Q: What does B3LYP-D4/C-PCM with no outer waters give for aqueous [Mg(C5H7O2)(H2O)4]⁺ (octahedral, singlet, ligand bound by 2 carbonyl O; ligand, in any protonation state: acetylacetonate)?
A: The shortest bond length from Mg to the ligand's carbonyl O is 2.014 Å, the longest bond length from Mg to the ligand's carbonyl O is 2.020 Å, the min. Mg–water bond length is 2.093 Å and the d$_{max}$(Mg–OH2) is 2.122 Å.